{"compound": "SnPbSi₃CGe₄", "space_group": "Cm, No. 8", "method": "r2SCAN", "volume per atom [Å3/atom]": 21.6}